Crystal, Space group, System, Functional, Remark, Result
Fe₂MnNi₃Pd₃, "R32, No. 155", -, DFT-PBEsol, -, ΔH_f 0.03 eV atom⁻¹
PdAu5In2, Pbam, -, hybrid DFT (HSE06), -, density of states within about 0.4 eV of the Fermi energy 0.298 states/eV per atom
As₂AuBa₂Cu, "C2/m, No. 12", -, MACE-MPA-0 (machine-learned potential), -, mean atomic volume 27.0 Å3/atom
RuV₃Zr₂(101̄0) slab, "P6₃/mmc, No. 194", 13.6 Å slab, DFT-PBEsol, -, vacuum work function 3.69 eV
Ca3ZnAl3Ge2, P31m, "Cu substituting for Ge, 1 in 6", DFT (LDA), -, density of states within about 0.4 eV of the Fermi energy 0.347 states/eV per atom
Ge₄NiRu₃Sr₂, "C222, No. 21", -, MACE-MPA-0 (machine-learned potential), doubtful: the cell and its end members may not have kept one structure, "energy of mixing ΔE_mix (reference states: SrRu₂Ge₂ and SrNi₂Ge₂, both in space group I4/mmm) 1.289 meV atom⁻¹"
Ag4CdGe2S7, Cc, "Sn substituting for Ge (site 2 of 2), 1 in 4", hybrid DFT (HSE06), -, calculated largest spacing between adjacent energy levels near the Fermi level 1.756 eV; calculated gap between the highest occupied and lowest unoccupied levels 1.756 eV
CuNiTiW, "P4mm, No. 99", "Fe_{Cu}, 1 out of 8", DFT (r2SCAN), doubtful, total spin moment m_s of the cell 7.202 μB